DFT results

Crystal  Symmetry  Case  Theory  Result
CaGe2  P6/mmm  -  LDA  calculated density 4.729 g/cm3; ⟨d<sub>NN</sub>⟩ 2.729 Å; a 4.314 Å; unit cell dimension c 4.037 Å; ⟨d⟩ from the Ca site to its 12 NNs 3.206 Å
ScBiMn<sub>2</sub>O<sub>6</sub>  R3  +2.4% uniaxial strain along [0001]  LDA  magnetic moment per atom 0.80 μB per atom
InSbSeTe<sub>2</sub>  -  2D form  MACE-MPA-0 (machine-learned potential)  ΔH<sub>f</sub> -0.27 eV atom⁻¹
InScAl2N4  P3m1  +2% biaxial strain in the (10-10) plane  PBE  mean atomic volume 13.3 A^3/atom